Computed values

[PBEsol] O at the Σ13 symmetric tilt grain boundary of fcc Cu with boundary plane (320) and tilt axis [001], one solute atom per 0.69 nm² (remark: only its sign in r2SCAN was checked against measurements): Rice-Wang change in the work of separation per solute atom (negative if embrittling) (solute at its most stable site on either fracture surface) = -1.12 eV
[PBEsol] phosphorus at the Σ3 (111)[1-10] symmetric tilt grain boundary in fcc rhodium, one solute atom per 0.75 nm² (remark: only its sign in r2SCAN was checked against measurements): Rice-Wang change in the work of separation per solute atom (negative if embrittling) (solute left where the cleavage finds it) = -1.17 eV
[r2SCAN] Ta at the (20-21)[1-210] symmetric tilt grain boundary in hcp Ru, one solute atom per 0.72 nm² (remark: only its sign was checked against measurements; the host has moments that may be an artifact): Rice-Wang change in the work of separation per solute atom (negative if embrittling) (solute left where the cleavage finds it) = 0.19 eV, change in the work of separation per area (solute left where the cleavage finds it) = 0.04 J/m²
[r2SCAN] interstitial N at the coincidence interface of tetragonal MoSi2(110) with Ta-terminated WC-type TaN(0001), one solute atom per 0.71 nm², matched at 4:9 surface cells, rotated by 0.1°, TaN strained by 2.8% and 2.5% (remark: this method missed its lab check; an idealized interface, with no sites tried inside the TaN; the host has moments that may be an artifact; the conductor would break within itself first): Rice-Wang change in the work of separation per solute atom (negative if embrittling) (solute on the MoSi2 fracture surface) = -0.20 eV, change in the work of separation per area (solute on the MoSi2 fracture surface) = -0.05 J/m²
[PBEsol] Ag at the Σ17 (530)[001] symmetrical tilt grain boundary in body-centred cubic Mo, one solute atom per 0.87 nm² (remark: only its sign in r2SCAN was checked against measurements): Rice-Wang change in the work of separation per solute atom (negative if embrittling) (solute at its most stable site on either fracture surface) = -1.67 eV
[RPBE] interstitial C at the Σ3 (112)[1-10] symmetric tilt grain boundary in CsCl-type RhAl, one solute atom per 0.87 nm² (remark: not checked against measurements): Rice-Wang change in the work of separation per solute atom (negative if embrittling) (solute at its most stable site on either fracture surface) = -0.92 eV
[RPBE] oxygen at the Σ3 (111)[1-10] symmetric tilt grain boundary in fcc aluminum, one solute atom per 0.83 nm² (remark: only its sign in r2SCAN was checked against measurements): Rice-Wang change in the work of separation per solute atom (negative if embrittling) (solute at its most stable site on either fracture surface) = -0.84 eV
[r2SCAN] S substituting for Si at the Σ11 (113)[1-10] symmetric tilt grain boundary in fluorite NiSi2, one solute atom per 0.72 nm² (remark: not checked against measurements): Rice-Wang change in the work of separation per solute atom (negative if embrittling) (solute left where the cleavage finds it) = -0.30 eV, change in the work of separation per area (solute left where the cleavage finds it) = -0.07 J/m², free-surface segregation energy from a substitutional site in bulk NiSi2 (negative if bound) (solute left where the cleavage finds it) = -1.97 eV
[PBEsol] interstitial H at the Σ5 (210)[001] symmetric tilt grain boundary in CsCl-type RuAl, one solute atom per 1.19 nm² (remark: not checked against measurements): Rice-Wang change in the work of separation per solute atom (negative if embrittling) (solute left where the cleavage finds it) = -0.59 eV
[RPBE] interstitial O at the coincidence interface of B20 CoSi(001) with bcc Ta(110), one solute atom per 1.15 nm², matched at 6:15 surface cells, rotated by 1°, Ta strained by 2.7% and -3.2% (remark: the same calculation in r2SCAN missed its lab check; an idealized interface, with no sites tried inside the Ta; the interface was relaxed in a higher electronic state; the host has moments that may be an artifact; the conductor would break within itself first): Rice-Wang change in the work of separation per solute atom (negative if embrittling) (solute on the CoSi fracture surface) = 0.85 eV
[RPBE] H at the coincidence interface of Ru(0001) with Ti-terminated TiN(111), one solute atom per 1.01 nm², matched at 16:13 surface cells, rotated by 13.9°, TiN strained by 0.3% and 0.3% (remark: the same calculation in r2SCAN missed its lab check; an idealized interface, with no sites tried inside the TiN; the conductor would break within itself first): Rice-Wang change in the work of separation per solute atom (negative if embrittling) (solute on the Ru fracture surface) = -0.43 eV
[PBEsol] Si substituting for Al at the coincidence interface of RuAl(110) with Ti-terminated TiN(111), one solute atom per 1.64 nm², matched at 13:21 surface cells, rotated by 11.3°, TiN strained by 1.7% and -1.2% (remark: the same calculation in r2SCAN missed its lab check; an idealized interface, with no sites tried inside the TiN; the conductor would break within itself first): Rice-Wang change in the work of separation per solute atom (negative if embrittling) (solute on the RuAl fracture surface) = 0.20 eV